Simulation summary

At the PBE level, a two-dimensional crystal of In3Te2S (remark: doubtful) shows an ionization potential of 5.42 eV.
At the EAM (force field) level, Ni2PdPt (Pmmm) shows a Hill shear modulus of 56.03 GPa and an isotropic Young's modulus in the Voigt–Reuss–Hill (VRH) scheme of 153.5 GPa.
At the PBEsol level, ordered Mg0.5Cd0.5Te (R3m) (under -2% of biaxial strain in the (0001) plane ({111} on the underlying cubic axes)) shows an a-axis length of 4.487 Å and a lattice parameter c of 22.73 Å.
At the RPBE level, ordered CdTe0.5S0.5 (P-4m2) shows a Hill shear modulus of 13.34 GPa, an isotropic Young's modulus in the Voigt–Reuss–Hill (VRH) scheme of 35.90 GPa, a mixing enthalpy with respect to F-43m CdTe and F-43m CdS of 38.41 meV per atom, a Poisson's ratio (Voigt–Reuss–Hill average) of 0.346, a polycrystalline longitudinal sound velocity of 3.389 km s⁻¹ and a transverse acoustic velocity vT in polycrystalline form of 1.644 km s⁻¹.
According to PBE, W3NbTa2 (Pm) has an average distance from Ta to its 8 nearest neighbors of 2.821 Å.
According to LDA, a neutral nitrogen monovacancy (site 3 of 4) in Sn3N4 (P31c) (28-atom cell, N-rich) (remark: doubtful: it includes the strain energy of another functional's geometry) has a defect formation enthalpy ΔHf of 2.02 eV.
According to LDA, a manganese-for-nickel substitution (site 2 of 2) in Ni3CoSi8 (P4/mmm) (1 in 12) has an electronic DOS in a window of about ±0.4 eV centered on the Fermi energy of 0.185 states/eV per atom.
At the LDA level, the BiMn (11-20) surface (P63/mmc) (8.3 Å film) shows a surface energy γ of 1.04 J/m².
According to PBE, a substitutional nitrogen dopant in a sheet of C (12.5% N) (remark: doubtful) has an electron work function of 3.32 eV.
According to PET-OMAD-S (machine-learned potential), ordered K0.25Na0.75InTe2 (P422) has a ΔHf of -0.58 eV per atom.
At the PBEsol level, zinc-blende AlSb shows an a-axis length of 6.168 Å. Experimentally, it has a = 6.136 Å (sphalerite, 298 K).
At the PBEsol level, CuCo (P-6m2) shows an a-axis length of 2.460 Å, a lattice parameter c of 4.170 Å, a crystal density of 9.310 g/cm3, a nearest-neighbor distance averaged over all atoms of 2.460 Å and a shortest interatomic distance of 2.460 Å.
According to PBEsol, a two-dimensional crystal of ordered PtSTe0.5Se0.5 has an a-axis length of 3.679 Å, a nearest-neighbor distance averaged over all atoms of 2.462 Å, a distance between the outermost atomic planes of 2.721 Å, an average distance from Se to its 3 nearest neighbors of 2.467 Å and an average distance from Te to its 3 nearest neighbors of 2.607 Å.
According to PBEsol, In3Ag4Au (P-6m2) has an electronic DOS in a window of about ±0.4 eV centered on the Fermi energy of 0.314 states/eV per atom.
At the PBE level, an arsenic-for-silicon substitution in Ag2SrSi2 (I4/mmm) (1 in 10) shows an electronic DOS in a window of about ±0.4 eV centered on the Fermi energy of 0.297 states/eV per atom.
At the PBEsol level, a neutral N vacancy (site 1 of 4) in In3GaN4 (P3m1) (32-atom cell) shows an average outward relaxation of the first-neighbor shell around the defect of -0.070 Å and a largest displacement magnitude among host-lattice atoms of 0.082 Å.
At the PBEsol level, a silicon-for-phosphorus substitution (site 2 of 4) in ordered Al0.25In0.5Ga0.25P (Pm) (25% Si) shows a calculated electronic gap between occupied and empty levels of 0.000 eV.
According to LDA, In substituting for Sn (site 2 of 2) in TiSn2NbS8 (P3m1) (1 in 6) (remark: doubtful: it includes the strain energy of another functional's geometry) has a ΔE_sub of 0.41 eV.
At the PBE level, a thin film exposing the (100) face of ordered Zr0.5Ti0.5O2 (about 10 Å thick, with Se for the outermost O) shows a calculated E_gap of 2.10 eV.
At the MEAM (force field) level, CoFe3 (P4/mmm) shows a volume per atom of 11.7 Å^3/atom.
According to PBEsol, the Be2Na2O3 (001) surface (P21/c) (9.8 Å film) has an ionization potential of 4.74 eV.
According to HSE06@PBE, the ordered Ge0.5Si0.5O2 (010) surface (Cc) (8.9 Å film) has an ionization potential of 8.24 eV.
According to PBE, a carbon-for-nitrogen substitution in WHfN2 (P-6m2) (1 in 18) has a ΔE_sub of 0.35 eV.
At the PBE0@PBE level, GaAlAsP (Pmc21) shows a calculated E_gap of 2.78 eV.
According to PBEsol, a neutral Ga vacancy (site 3 of 3) in In2Ga3AlP6 (P3m1) (36-atom cell) (remark: doubtful) has a net spin magnetic moment per cell of 0.125 μ_B and a largest on-site spin moment of 0.035 μ_B.
At the PBE level, WGeSi (Cmcm) shows an electronic DOS in a window of about ±0.4 eV centered on the Fermi energy of 0.200 states/eV per atom.
At the LDA level, the AlBN2 (11-20) surface (P3m1) (4.3 Å film) shows an electron affinity of 3.45 eV.
At the PBEsol level, InAlGaN3 (P3m1) shows an a-axis length of 3.046 Å and a lattice parameter c of 7.530 Å.
At the PBEsol level, a neutral Si interstitial in SrSi2 (P4332) (24-atom cell, Si-rich) (remark: doubtful) shows a defect formation enthalpy ΔHf of 2.52 eV.
According to PBEsol, a neutral sulfur interstitial in LuRbS2 (R-3m) (28-atom cell, from the pure elements) (remark: doubtful: it includes the strain energy of another functional's geometry) has a defect formation enthalpy ΔHf of 1.17 eV.
According to PBEsol, Au2Th (P6/mmm) has an electronic DOS in a window of about ±0.4 eV centered on the Fermi energy of 0.688 states/eV per atom.
According to PBE, HgZn7Se7S (Pm) has an average distance from S to its 4 nearest neighbors of 2.406 Å and an average distance from Se to its 4 nearest neighbors of 2.513 Å.